Computed values

monoclinic Sr₂SnBiP [P2₁/m, no. 11] | r2SCAN+rVV10 | G-modulus: 13.3 GPa | Young's modulus: 35.4 GPa | Poisson's ratio: 0.33 | D_calc: 5.23 g/cc | incompressibility K: 33.7 GPa | universal anisotropy index A^U: 1.5
monoclinic Sr₂GeTe₂S₂ [P2₁/m, no. 11] | r2SCAN+rVV10 | G-modulus: 20.1 GPa | Young's modulus: 50.9 GPa | Poisson's ratio: 0.26 | D_calc: 4.69 g/cc | incompressibility K: 35.9 GPa | universal anisotropy index A^U: 0.48
tetragonal Ni₉Cu₂Ga [P4/mmm, no. 123] | r²SCAN | G-modulus: 83.8 GPa | Young's modulus: 221 GPa | Poisson's ratio: 0.32 | D_calc: 9.27 g/cc | incompressibility K: 204 GPa | universal anisotropy index A^U: 1.4
hexagonal Zr₄SnC₃ [P6₃/mmc, no. 194] | r²SCAN | G-modulus: 119 GPa | Young's modulus: 289 GPa | Poisson's ratio: 0.22 | D_calc: 6.92 g/cc | incompressibility K: 170 GPa | universal anisotropy index A^U: 0.02